Ag20Bi3RuF32 [I-4] by r2SCAN meta-GGA -> magnitude of the exchange splitting of the valence band edge 0.01 eV
ScSb2 [P4/nmm] by r2SCAN+rVV10 -> ΔHf -0.62 eV/atom
Os2SbP7 [P1] by HSE06 hybrid DFT -> calculated lowest direct bandgap 1.18 eV
Ni(BF4)F [C2/c] by r2SCAN+U -> ΔHf -2.72 eV/atom
RbAgF4 [I4/mcm] by r2SCAN+rVV10 -> V/N 17.5 Å³/atom
ScNi3Cu2 [P213] by r2SCAN meta-GGA -> V/N 12.5 Å³/atom
Ba2CrS4 [I4/mmm] by r2SCAN meta-GGA -> shear modulus of elasticity 25 GPa, Young's modulus E 64 GPa
MnTa3N4 [Cmcm] by r2SCAN+rVV10 -> maximum local magnetic moment 3.41 Bohr magnetons, saturation magnetic polarisation Js 0.00 T, magnitude of the spin polarization at the Fermi level 0.00 %, energy advantage of parallel spin alignment over the best alternative arrangement -38.9 meV per magnetic atom
Ir3B [P63/mmc] by r2SCAN meta-GGA -> mass per unit volume 19.63 g cm⁻³, E_hull (compound itself excluded from the hull) 75 meV/atom, E_coh 6.94 eV/atom, DOS at EF 0.88 per eV per atom
La4GeTe4 [Cmce] by r2SCAN+D4 -> V/N 32.3 Å³/atom
Ba8Pt3Bi3 [R3], (02-21) surface by r2SCAN+rVV10 -> γ_surf 0.57 J/m2
Ba6Nd2YMo3O18 [C2/m] by r2SCAN+U -> mass per unit volume 6.39 g cm⁻³, E_hull (compound itself excluded from the hull) 4 meV/atom
Ba8O7(O2) [I4/mmm] by HSE06 hybrid DFT -> calculated lowest direct bandgap 3.54 eV
Sc2C [P-3m1], NM calculation by r2SCAN meta-GGA -> V/N 18.0 Å³/atom
FeSi-type RuSi, temperature: 300, doping: 20 by a constant relaxation time in r2SCAN with spin-orbit coupling -> Seebeck coefficient at 300 K and an electron concentration of 10²⁰ cm⁻³ in the constant relaxation time approximation -387 uV/K, p-type Seebeck coefficient S (CRTA, p = 10²⁰ cm⁻³, T = 300 K) 279 uV/K
CdI2-type Zn(OH)2 by r2SCAN+rVV10 -> mass per unit volume 4.18 g cm⁻³, E_hull (compound itself excluded from the hull) 16 meV/atom, E_coh 3.70 eV/atom [expt.: density = 4 g/cm³ (CdI2 type (C6), high-pressure form, powder, synthesised above 120 kbar at 400 C)]